| formula | space group | case | method | remark | result |
|---|---|---|---|---|---|
| rock salt zirconium nitride | - | (001) face, 13.8 Å film | MACE-MPA-0 (machine-learned potential) | - | surface energy σ 1.40 J/m^2 |
| Fe4TeSeO12 | Cmmm | - | PBEsol | - | E$_f$ -1.12 eV/atom |
| ordered Mg$_{0.6}$Zn$_{0.4}$O | I4/mmm, No. 139 | - | MACE-MPA-0 (machine-learned potential) | - | cell volume per atom 9.9 Å³ per atom |
| MgZn3O4 | R3m | neutral Zn vacancy (site 3 of 3), 32-atom cell | PBE | - | mean outward NN displacement Δr around the defect 0.184 Å; largest atomic shift in the host crystal 0.239 Å |
| Zr$_2$HfN$_3$ | P-3m1, No. 164 | - | WC | - | electronic DOS in a window of about ±0.2 eV centered on the Fermi energy 0.292 states/eV per atom |
| ordered FeTe$_{1.75}$S$_{0.25}$ | R3, No. 146 | - | PET-OMat-S (machine-learned potential) | - | cell volume per atom 19.8 Å³ per atom |
| ordered PbS$_{0.5}$Se$_{0.5}$ | R-3m, No. 166 | - | PBEsol | - | cell volume per atom 27.0 Å³ per atom |
| ordered Zr$_{0.5}$Ti$_{0.5}$Si | Pmn2$_1$, No. 31 | - | PBE | - | electronic DOS in a window of about ±0.2 eV centered on the Fermi energy 0.291 states/eV per atom |
| NbTaAsP | Imm2, No. 44 | - | PBEsol | - | a-axis length 3.345 Å; unit-cell parameter b 3.406 Å; unit-cell edge length c 11.44 Å; theoretical density 9.675 g cm⁻³; nearest-neighbor distance averaged over all atoms 2.538 Å; smallest interatomic separation 2.510 Å |
| BiSb$_3$S$_3$Te$_3$ | Cm, No. 8 | two-dimensional structure, 1 layer | HSE06@PBE | doubtful | valence band maximum below the vacuum level 5.96 eV |
| Pt$_2$Ge | P31m, No. 157 | - | LDA | - | electronic DOS in a window of about ±0.4 eV centered on the Fermi energy 0.225 states/eV per atom |
| NiHfGe$_2$ | Pmn2$_1$, No. 31 | - | r2SCAN | doubtful: it includes the strain energy of another functional's geometry | E$_f$ -0.35 eV/atom |
| VCu$_2$LiS$_4$ | P-42m, No. 111 | - | PET-OMAD-S (machine-learned potential) | doubtful: the cell and its end members may not have kept one structure | enthalpy of mixing ΔH$_{mix}$ from the P-43m end members Cu$_3$VS$_4$ and Li$_3$VS$_4$ -6.272 meV atom⁻¹ |
| 1T-platinum diselenide | - | - | PBE+D3(BJ) | - | electronic DOS in a window of about ±0.2 eV centered on the Fermi energy 0.243 states/eV per atom |
| Ti4CN3 | Pm-3m | - | r²SCAN+rVV10 | - | E$_f$ -1.82 eV/atom |
| WSO$_6$ | R-3, No. 148 | - | PBE | - | electron band mass 1.01 mₑ |